ωB97M-V/SMD//B3LYP-D4 predicts that the cleavage of the Sn–O bond by H2O2 (O–O bond retained) in water for the Sn(OH)F2-OSn(OH)3 cluster model of SnO2 (3 further explicit waters, etchant at 1 mol/L, a path on which the metal first binds the new group) (remark: this method missed its lab check; no saddle was found, so a constrained structure stands in for it; includes the metal's uptake of water; the metal may hold too few waters; forms with a further bridge, which can be much lower, were left out) has a ΔE(TS2, Sn–O cleavage + H transfer) vs. separated reactants of -144.5 kJ mol⁻¹.